First-principles data

Compound, Space group, System, Theory, Remark, Result
Ti2NbIn, No. 225, -, vdW-DF-cx, -, density of states within about 0.2 eV of the Fermi level 0.902 states/eV per atom; mean Fermi velocity 3.489 10⁵ m/s
TaPdZn2(110) surface, No. 123, 8.1 Å thick, HSE, -, density of states within about 0.2 eV of the Fermi level 0.461 states/eV per atom
MgAgBi(001) surface, No. 129, 13.7 Å thick, HSE, -, density of states within about 0.2 eV of the Fermi level 0.150 states/eV per atom
Ti2Mo3Si4(010) surface, No. 14, 13.2 Å thick, AM05, -, density of states within about 0.2 eV of the Fermi level 0.682 states/eV per atom
YNi2Ge, -, "(10-10) film, about 10 Å thick (on the ordered crystal's own axes)", GGA-PBEsol, -, density of states within about 0.2 eV of the Fermi level 0.671 states/eV per atom
Zr2Si, P-62m, "(10-10) surface, 19.0 Å film", GGA-PBEsol, -, density of states within about 0.2 eV of the Fermi level 0.869 states/eV per atom
V4InC2As(11-20) surface, No. 187, 6.0 Å thick, r²SCAN, -, density of states within about 0.2 eV of the Fermi level 0.854 states/eV per atom
AgBrCl, Cm, -, r2SCAN+D3(BJ), -, density of states within about 0.2 eV of the Fermi level 0.732 states/eV per atom; mean Fermi velocity 3.194 10⁵ m/s
Ti2VC2(001) surface, No. 12, 22.1 Å thick, BEEF-vdW, -, density of states within about 0.2 eV of the Fermi level 0.685 states/eV per atom
Fe7Co(100) surface, No. 139, 5.9 Å thick, GGA-PBEsol, -, density of states within about 0.2 eV of the Fermi level 0.934 states/eV per atom; spin polarisation near the Fermi level -39.98 %; largest spin moment on one atom 2.689 μB
Mg2Pd4AuBi(11-20) surface, No. 166, 4.5 Å thick, r2SCAN+SOC, -, density of states within about 0.2 eV of the Fermi level 0.469 states/eV per atom
AgCu5(010) surface, No. 65, 16.4 Å thick, GGA-PBEsol, doubtful, density of states within about 0.2 eV of the Fermi level 0.380 states/eV per atom